Calculated properties

Si(111) with a monolayer of H (one on each outermost Si atom), etch step (*Si)GeHF2 + HF(g) + H2O(g) → *SiH + GeHF3(g) + H2O(g) (HF breaking the last Ge-Si back bond, with H2O as the proton's relay), cell area 1.15 nm²
functional: HSE06-D3(BJ)//r2SCAN+rVV10 with a CCSD(T) cluster correction
remark: r2SCAN+rVV10 missed its lab check on barriers
intrinsic activation barrier (referenced to the adsorbed reactants): 2.19 eV
transition-state energy minus the sum of the isolated reactant energies: 1.45 eV
E$_a$,rev (from adsorbed products): 1.87 eV

OH-covered amorphous SiO$_2$ (4.1 nm⁻²), etch step (*O)2SiF2 + HCl(g) → (*O)SiClF2 + *OH (HCl breaking the Si-O back bond), initial bond lengths at one Si site: Si–F 1.58 and 1.58 Å, Si–O 1.59 and 1.61 Å, cell area 1.45 nm²
functional: HSE06-D3(BJ)//r2SCAN+rVV10
remark: r2SCAN+rVV10 missed its lab check on barriers; one patch of a glass that a learned potential made; one site of one small amorphous model; the reference surface relaxed to a lower form; the surface is metastable, as it has a lower form
ΔE‡ relative to the adsorbed state: 1.35 eV
relative energy of the transition state, with the separated reactants as zero: 0.99 eV
reverse barrier: 0.77 eV

amorphous HfO2 with 6.7 OH per nm², reaction PhSH → SPh* + H* (by S-H scission; PhSH = benzenethiol), 1.19 nm² cell
functional: optB88-vdW//r2SCAN+rVV10
remark: r2SCAN+rVV10 missed its lab check on barriers; one patch of a glass that a learned potential made
ΔE‡ (from the adsorbed state): 0.13 eV
transition-state level, with the zero of energy at the separated reactants: -0.99 eV

β-Si$_3$N$_4$(0001) slab carrying 6.0 OH and 6.0 NH surface groups per nm², reaction O-H* + Mo(cht)(CO)3 → O-Mo(CO)3(cht·H)* (Mo(cht)(CO)3 = tricarbonyl(cycloheptatriene)molybdenum), surface cell area 1.50 nm²
functional: rev-vdW-DF2//r2SCAN+rVV10
remark: r2SCAN+rVV10 missed its lab check on barriers; the slab has a lower form
ΔE‡ (from the adsorbed state): 1.29 eV
transition-state level, with the zero of energy at the separated reactants: 0.64 eV